Relaxed structures from a DFT study of the Si vacancy at the C core of the Lomer edge dislocation in SiC (F-43m)

They can include metastable forms and reference structures, such as a clean host or a free molecule. Learned potentials proposed many of the starting structures, and made any amorphous part.

The defect in the dipole's cell (C280Si279, charge +2), relaxed in r2SCAN:
559
Lattice="15.3561 -15.482 -1.5404 15.3562 15.482 1.5401 0 0 12.3218" pbc="T T T"
Si 15.277 -13.819 0.006
C 13.841 -12.66 0.009
C 16.936 -12.727 0.003
Si 15.737 -9.399 0.003
Si 18.818 -9.443 0
Si 12.726 -9.317 0.01
Si 9.726 -9.19 0.01
C 20.423 -8.353 -0.003
C 14.264 -8.27 0.006
C 17.301 -8.308 0.001
C 8.185 -8.193 0.007
C 11.266 -8.204 0.01
Si 6.645 -5.156 0.004
Si 9.721 -5.154 0.007
Si 12.729 -5.066 0.006
Si 15.722 -4.988 0.002
Si 18.807 -4.952 -0.002
Si 21.951 -4.882 -0.007
Si 25.112 -4.875 -0.008
C 8.183 -4.173 0.005
C 5.174 -4.056 0.003
C 11.192 -4.055 0.005
C 14.159 -3.904 0.003
C 17.206 -3.86 0
C 20.328 -3.791 -0.005
C 26.738 -3.77 -0.007
C 23.534 -3.68 -0.011
Si 7.032 -1.034 0.004
Si 9.332 -1.034 0.004
Si 4.17 -0.674 0.002
Si 12.193 -0.673 0.002
Si 1.117 -0.581 0.002
Si 15.239 -0.582 0
Si 18.326 -0.525 -0.004
Si 28.733 -0.519 0.002
Si 21.483 -0.406 -0.021
C 15.062 -14.904 1.545
Si 14.065 -11.566 1.549
Si 17.114 -11.632 1.543
C 18.748 -10.562 1.54
C 15.649 -10.494 1.543
C 12.667 -10.378 1.548
Si 8.183 -7.174 1.547
Si 11.269 -7.177 1.549
Si 14.28 -7.194 1.545
Si 17.316 -7.194 1.541
Si 20.426 -7.205 1.537
Si 23.537 -7.206 1.534
C 6.638 -6.175 1.545
C 9.73 -6.174 1.547
C 12.773 -6.116 1.546
C 15.78 -6.084 1.542
C 18.858 -6.076 1.538
C 21.981 -6.031 1.534
Si 8.183 -3.169 1.545
Si 5.247 -3.013 1.544
Si 11.12 -3.011 1.545
Si 14.035 -2.818 1.543
Si 17.086 -2.76 1.541
Si 20.237 -2.673 1.539
Si 26.837 -2.641 1.524
Si 23.508 -2.524 1.521
C 6.766 -2.045 1.544
C 9.599 -2.044 1.544
C 3.924 -1.755 1.542
C 12.442 -1.755 1.543
C 15.461 -1.668 1.541
C 18.553 -1.613 1.537
C 28.526 -1.599 1.54
C 21.758 -1.481 1.53
C 25.288 -1.384 1.507
Si 6.224 1.437 1.541
Si 10.142 1.437 1.541
Si 3.03 1.599 1.542
Si 13.331 1.6 1.54
Si 16.428 1.662 1.54
Si 19.465 1.753 1.537
Si 22.335 2.031 1.507
C 8.181 2.413 1.539
C 4.763 2.657 1.54
C 11.597 2.658 1.539
C 14.772 2.758 1.539
C 17.84 2.825 1.539
C 20.771 3.021 1.53
Si 6.615 5.946 1.538
Si 9.749 5.947 1.537
Si 12.902 6.041 1.537
Si 15.985 6.084 1.538
Si 18.999 6.156 1.538
Si 22.009 6.273 1.539
C 8.182 7.115 1.535
C 11.296 7.134 1.536
C 14.418 7.18 1.538
C 17.46 7.213 1.539
C 20.468 7.265 1.54
Si 18.995 10.411 1.542
Si 12.909 10.539 1.537
Si 15.999 10.493 1.539
C 14.513 11.628 1.539
C 17.564 11.577 1.541
Si 27.575 1.746 1.586
C 26.177 2.944 1.641
C 23.713 3.198 1.557
C 24.837 2.389 1.957
C 24.446 1.263 2.923
Si 25.59 -0.272 3.041
C 22.823 1.092 3.044
Si 15.322 -13.818 3.087
C 13.919 -12.65 3.09
C 16.965 -12.724 3.083
Si 15.742 -9.397 3.084
Si 18.822 -9.443 3.08
Si 12.734 -9.312 3.097
Si 9.726 -9.192 3.099
C 20.425 -8.352 3.077
C 14.27 -8.266 3.085
C 17.305 -8.306 3.081
C 8.184 -8.195 3.087
C 11.267 -8.206 3.089
Si 6.645 -5.157 3.086
Si 9.721 -5.156 3.088
Si 12.73 -5.067 3.087
Si 15.724 -4.989 3.083
Si 18.81 -4.951 3.079
Si 21.956 -4.877 3.072
Si 25.111 -4.869 3.068
C 8.183 -4.174 3.086
C 5.174 -4.057 3.084
C 11.192 -4.056 3.086
C 14.16 -3.905 3.084
C 17.208 -3.861 3.08
C 20.331 -3.79 3.076
C 26.733 -3.761 3.062
C 23.538 -3.672 3.063
Si 7.034 -1.035 3.084
Si 9.335 -1.034 3.084
Si 4.175 -0.674 3.082
Si 12.198 -0.673 3.082
Si 1.129 -0.58 3.083
Si 15.253 -0.58 3.08
Si 18.366 -0.516 3.077
Si 28.753 -0.514 3.089
Si 21.593 -0.357 3.066
C 5.89 0.38 3.082
C 10.479 0.38 3.082
C 2.792 0.517 3.083
C 13.581 0.517 3.08
C 16.677 0.576 3.079
C 19.795 0.669 3.076
C 27.34 0.671 3.102
Si 8.183 3.579 3.079
Si 4.9 3.762 3.08
Si 11.467 3.763 3.079
Si 14.61 3.851 3.079
Si 17.663 3.914 3.078
Si 20.619 4.081 3.068
Si 26.474 4.124 3.145
Si 23.553 4.299 3.117
C 6.589 4.785 3.078
C 9.776 4.786 3.077
C 12.973 4.924 3.078
C 16.073 4.991 3.078
C 19.068 5.096 3.074
C 22.025 5.25 3.068
C 25.072 5.274 3.09
Si 11.292 8.282 3.075
Si 14.405 8.291 3.077
Si 17.445 8.284 3.079
Si 20.46 8.294 3.08
C 12.859 9.416 3.075
C 15.943 9.4 3.079
C 18.954 9.361 3.081
C 9.737 9.457 3.072
Si 14.639 12.725 3.079
Si 17.689 12.662 3.081
C 16.262 13.816 3.082
C 15.067 -14.904 4.624
Si 14.081 -11.558 4.63
Si 17.124 -11.63 4.623
C 18.755 -10.56 4.621
C 15.662 -10.488 4.625
C 12.682 -10.368 4.638
Si 8.183 -7.179 4.63
Si 11.269 -7.181 4.632
Si 14.281 -7.194 4.629
Si 17.318 -7.194 4.621
Si 20.428 -7.203 4.616
Si 23.539 -7.204 4.613
C 6.638 -6.177 4.626
C 9.729 -6.177 4.628
C 12.773 -6.118 4.628
C 15.781 -6.084 4.624
C 18.86 -6.075 4.618
C 21.984 -6.03 4.612
Si 8.184 -3.17 4.626
Si 5.248 -3.014 4.624
Si 11.121 -3.012 4.626
Si 14.037 -2.818 4.623
Si 17.09 -2.758 4.619
Si 20.248 -2.663 4.611
Si 26.827 -2.638 4.599
Si 23.531 -2.52 4.602
C 6.768 -2.045 4.624
C 9.6 -2.045 4.625
C 3.926 -1.756 4.622
C 12.443 -1.756 4.623
C 15.463 -1.668 4.621
C 18.559 -1.61 4.617
C 28.531 -1.605 4.62
C 21.775 -1.469 4.606
C 25.304 -1.413 4.572
Si 6.233 1.438 4.622
Si 10.141 1.437 4.621
Si 3.049 1.6 4.623
Si 13.328 1.6 4.62
Si 16.42 1.662 4.619
Si 19.446 1.754 4.616
Si 27.67 1.764 4.643
Si 22.273 2.086 4.606
C 8.183 2.412 4.62
C 4.775 2.657 4.621
C 11.596 2.658 4.62
C 14.767 2.758 4.619
C 17.825 2.826 4.618
C 20.718 3.039 4.611
C 23.553 3.333 4.64
Si 6.617 5.946 4.617
Si 9.75 5.947 4.617
Si 12.902 6.041 4.617
Si 15.984 6.085 4.618
Si 18.996 6.156 4.616
Si 22.006 6.271 4.625
C 8.183 7.115 4.615
C 11.296 7.135 4.615
C 14.417 7.18 4.617
C 17.458 7.213 4.617
C 20.466 7.265 4.617
Si 18.996 10.41 4.622
Si 12.906 10.545 4.611
Si 15.999 10.494 4.619
C 14.513 11.628 4.618
C 17.565 11.576 4.621
Si 24.862 2.139 4.663
C 26.409 3.063 4.66
Si 25.116 -4.872 6.148
C 26.74 -3.77 6.14
C 23.541 -3.679 6.143
Si 25.548 -0.36 6.143
C 22.731 1.065 6.146
C 24.353 1.062 6.14
C 9.738 9.459 6.149
Si 15.319 -13.818 6.163
C 13.915 -12.652 6.167
C 16.965 -12.724 6.163
Si 15.745 -9.395 6.166
Si 18.824 -9.442 6.161
Si 12.737 -9.312 6.178
Si 9.727 -9.2 6.176
C 20.427 -8.351 6.158
C 14.272 -8.265 6.172
C 17.308 -8.305 6.162
C 8.184 -8.198 6.172
C 11.267 -8.208 6.174
Si 6.646 -5.159 6.167
Si 9.721 -5.157 6.168
Si 12.73 -5.068 6.168
Si 15.724 -4.989 6.164
Si 18.812 -4.949 6.157
Si 21.959 -4.876 6.15
C 8.183 -4.175 6.166
C 5.175 -4.058 6.164
C 11.192 -4.057 6.166
C 14.16 -3.905 6.164
C 17.209 -3.861 6.16
C 20.334 -3.787 6.151
Si 7.035 -1.035 6.164
Si 9.334 -1.035 6.164
Si 4.177 -0.675 6.162
Si 12.195 -0.674 6.162
Si 1.13 -0.582 6.162
Si 15.246 -0.581 6.161
Si 18.348 -0.516 6.157
Si 28.742 -0.513 6.163
Si 21.54 -0.366 6.15
C 5.893 0.38 6.162
C 10.477 0.38 6.162
C 2.796 0.517 6.162
C 13.576 0.517 6.161
C 16.665 0.576 6.159
C 19.764 0.67 6.156
C 27.328 0.678 6.167
Si 8.184 3.579 6.159
Si 4.905 3.763 6.161
Si 11.466 3.764 6.159
Si 14.606 3.851 6.159
Si 17.656 3.916 6.158
Si 20.608 4.096 6.155
Si 26.491 4.12 6.196
Si 23.542 4.302 6.183
C 6.592 4.786 6.159
C 9.776 4.787 6.157
C 12.97 4.925 6.158
C 16.068 4.993 6.158
C 19.057 5.103 6.157
C 22.013 5.267 6.167
C 25.076 5.272 6.175
Si 11.292 8.284 6.153
Si 14.403 8.294 6.155
Si 17.444 8.284 6.159
Si 20.46 8.291 6.164
C 12.858 9.419 6.151
C 15.943 9.401 6.158
C 18.955 9.359 6.161
Si 14.639 12.724 6.161
Si 17.692 12.661 6.162
C 16.266 13.814 6.161
C 15.062 -14.905 7.702
Si 14.075 -11.563 7.706
Si 17.12 -11.631 7.703
C 18.753 -10.56 7.701
C 15.657 -10.491 7.706
C 12.671 -10.381 7.721
Si 8.183 -7.179 7.711
Si 11.269 -7.18 7.712
Si 14.278 -7.197 7.713
Si 17.316 -7.194 7.702
Si 20.427 -7.204 7.697
Si 23.538 -7.205 7.694
C 6.638 -6.177 7.708
C 9.73 -6.176 7.71
C 12.772 -6.117 7.709
C 15.779 -6.085 7.707
C 18.859 -6.076 7.697
C 21.983 -6.031 7.692
Si 8.184 -3.169 7.705
Si 5.248 -3.013 7.704
Si 11.12 -3.011 7.705
Si 14.035 -2.818 7.703
Si 17.086 -2.759 7.7
Si 20.242 -2.671 7.692
Si 26.835 -2.664 7.685
Si 23.531 -2.538 7.686
C 6.767 -2.045 7.704
C 9.599 -2.045 7.705
C 3.926 -1.756 7.703
C 12.442 -1.755 7.703
C 15.46 -1.669 7.701
C 18.553 -1.612 7.697
C 28.529 -1.608 7.7
C 21.764 -1.481 7.688
C 25.318 -1.477 7.676
Si 6.233 1.438 7.702
Si 10.139 1.438 7.701
Si 3.049 1.6 7.702
Si 13.324 1.6 7.7
Si 16.412 1.662 7.699
Si 19.431 1.755 7.695
Si 27.659 1.761 7.706
Si 22.249 2.084 7.688
Si 24.836 2.098 7.683
C 8.183 2.412 7.7
C 4.775 2.657 7.701
C 11.593 2.659 7.7
C 14.761 2.759 7.699
C 17.815 2.828 7.699
C 20.701 3.042 7.695
C 26.388 3.047 7.723
C 23.544 3.317 7.712
Si 6.618 5.947 7.698
Si 9.749 5.948 7.697
Si 12.9 6.043 7.697
Si 15.98 6.087 7.698
Si 18.991 6.161 7.699
Si 22.001 6.273 7.712
C 8.184 7.117 7.695
C 11.295 7.136 7.695
C 14.414 7.183 7.697
C 17.454 7.216 7.7
C 20.462 7.268 7.708
Si 18.998 10.407 7.704
Si 12.907 10.543 7.69
Si 16.001 10.492 7.7
C 14.516 11.625 7.699
C 17.567 11.574 7.702
Si 15.313 -13.819 9.24
C 13.906 -12.656 9.246
C 16.958 -12.726 9.243
Si 15.736 -9.4 9.248
Si 18.819 -9.443 9.242
C 20.423 -8.352 9.239
C 17.301 -8.308 9.244
Si 6.646 -5.156 9.246
Si 9.721 -5.155 9.248
Si 12.729 -5.066 9.247
Si 15.722 -4.989 9.244
Si 18.807 -4.953 9.237
Si 21.953 -4.882 9.233
Si 25.113 -4.877 9.233
C 8.183 -4.173 9.246
C 5.175 -4.056 9.245
C 11.192 -4.055 9.246
C 14.158 -3.904 9.244
C 17.206 -3.862 9.24
C 20.327 -3.795 9.231
C 26.74 -3.777 9.232
C 23.536 -3.685 9.23
Si 7.034 -1.035 9.244
Si 9.333 -1.034 9.244
Si 4.176 -0.674 9.243
Si 12.193 -0.673 9.243
Si 1.127 -0.582 9.241
Si 15.242 -0.581 9.241
Si 18.342 -0.518 9.236
Si 28.739 -0.514 9.237
Si 21.527 -0.377 9.227
Si 25.55 -0.377 9.206
C 5.891 0.38 9.242
C 10.475 0.38 9.242
C 2.793 0.517 9.242
C 13.573 0.517 9.241
C 16.661 0.576 9.239
C 19.758 0.667 9.234
C 27.321 0.674 9.243
C 22.728 1.049 9.221
C 24.332 1.028 9.213
Si 8.183 3.579 9.24
Si 4.903 3.763 9.241
Si 11.464 3.764 9.239
Si 14.604 3.853 9.239
Si 17.652 3.918 9.237
Si 20.602 4.094 9.236
C 6.591 4.786 9.239
C 9.775 4.787 9.238
C 12.968 4.925 9.238
C 16.065 4.994 9.239
C 19.054 5.104 9.239
Si 11.292 8.283 9.235
Si 14.404 8.293 9.238
Si 17.444 8.284 9.242
C 12.858 9.419 9.234
C 15.943 9.4 9.241
C 18.956 9.358 9.247
C 9.738 9.457 9.232
Si 14.639 12.724 9.24
Si 17.692 12.661 9.242
C 16.266 13.813 9.242
Si 12.72 -9.329 9.264
Si 9.727 -9.199 9.251
C 14.259 -8.276 9.256
C 8.186 -8.199 9.252
C 11.265 -8.208 9.253
Si 26.475 4.106 9.256
Si 23.546 4.282 9.253
C 22.017 5.253 9.256
C 25.07 5.263 9.258
Si 20.461 8.29 9.25
Si 24.838 2.077 10.68
C 15.043 -14.902 10.784
Si 14.051 -11.572 10.791
Si 17.108 -11.633 10.784
C 18.745 -10.562 10.782
C 15.641 -10.498 10.788
C 12.636 -10.409 10.814
Si 8.184 -7.175 10.788
Si 11.268 -7.178 10.79
Si 14.278 -7.195 10.789
Si 17.315 -7.194 10.783
Si 20.425 -7.205 10.778
Si 23.537 -7.206 10.776
C 6.638 -6.174 10.787
C 9.73 -6.173 10.788
C 12.772 -6.116 10.788
C 15.778 -6.084 10.785
C 18.857 -6.076 10.779
C 21.98 -6.032 10.775
Si 8.182 -3.168 10.786
Si 5.247 -3.012 10.785
Si 11.118 -3.011 10.786
Si 14.033 -2.818 10.784
Si 17.082 -2.761 10.779
Si 20.231 -2.681 10.77
Si 26.843 -2.665 10.773
Si 23.507 -2.542 10.769
C 6.766 -2.044 10.785
C 9.598 -2.044 10.786
C 3.924 -1.755 10.784
C 12.44 -1.755 10.784
C 15.457 -1.668 10.782
C 18.547 -1.614 10.777
C 28.523 -1.602 10.782
C 21.746 -1.494 10.762
C 25.302 -1.452 10.759
Si 6.229 1.438 10.782
Si 10.138 1.438 10.782
Si 3.043 1.599 10.782
Si 13.323 1.6 10.781
Si 16.41 1.663 10.778
Si 19.425 1.755 10.771
Si 27.661 1.758 10.775
Si 22.25 2.056 10.766
C 8.181 2.412 10.781
C 4.771 2.657 10.782
C 11.593 2.659 10.78
C 14.761 2.759 10.779
C 17.813 2.829 10.777
C 20.702 3.036 10.767
C 26.375 3.025 10.819
C 23.554 3.283 10.812
Si 6.615 5.946 10.779
Si 9.749 5.948 10.778
Si 12.901 6.042 10.778
Si 15.984 6.085 10.78
Si 18.997 6.156 10.783
Si 22.014 6.258 10.799
C 8.182 7.116 10.777
C 11.296 7.136 10.777
C 14.416 7.181 10.779
C 17.459 7.213 10.783
C 20.472 7.258 10.793
Si 18.996 10.411 10.784
Si 12.91 10.538 10.777
Si 16 10.494 10.781
C 14.514 11.627 10.781
C 17.565 11.577 10.783
Si 25.614 -0.367 12.267
C 5.886 0.38 12.323
C 10.476 0.38 12.323
C 2.783 0.517 12.323
C 13.574 0.518 12.322
C 16.657 0.577 12.319
C 19.726 0.672 12.313
C 27.294 0.692 12.328
C 22.566 1.05 12.275
Si 8.182 3.579 12.32
Si 4.897 3.762 12.322
Si 11.466 3.763 12.32
Si 14.61 3.851 12.32
Si 17.664 3.914 12.32
Si 20.624 4.078 12.318
Si 23.59 4.26 12.344
C 6.588 4.785 12.32
C 9.775 4.787 12.319
C 12.972 4.924 12.319
C 16.073 4.991 12.32
C 19.072 5.094 12.322
C 22.049 5.224 12.346
C 25.072 5.276 12.335
Si 11.292 8.281 12.317
Si 14.405 8.291 12.32
Si 17.445 8.284 12.322
Si 20.46 8.295 12.325
C 12.859 9.416 12.318
C 15.943 9.4 12.321
C 18.955 9.361 12.324
C 9.737 9.456 12.315
Si 14.639 12.725 12.321
Si 17.689 12.662 12.323
C 16.261 13.816 12.323
Si 26.424 4.074 12.375
